{"formula": "CuNaRbI3", "sg": "Cmcm", "xc": "r²SCAN+rVV10", "static dielectric constant κ": 6.3}
{"formula": "CsNbBr6", "sg": "F-43m", "xc": "r²SCAN+rVV10", "density [g cm⁻³]": 3.97, "formation energy with respect to competing phases [meV/atom]": 33, "cohesion energy [eV atom⁻¹]": 3.35}